## NbNiSi in P4/nmm, No. 129
HSE06 results
density of states within about 0.4 eV of the Fermi level: 0.554 states/eV per atom

## Rh3Ga4 in R-3m, neutral Rh vacancy (11-fold site), 28-atom cell
mBEEF results
density of states within about 0.4 eV of the Fermi level: 0.387 states/eV per atom

## Mo8CP3 in P422
HSE06 results
density of states within about 0.4 eV of the Fermi level: 0.551 states/eV per atom
energy of mixing from Mo2P and Mo2C in the I4/mcm structure: 47.22 meV/atom

## Zr2NiSi2 in C2/m, Sb substituting for Si (4-fold site), 1 in 12
r2SCAN results
density of states within about 0.4 eV of the Fermi level: 0.520 states/eV per atom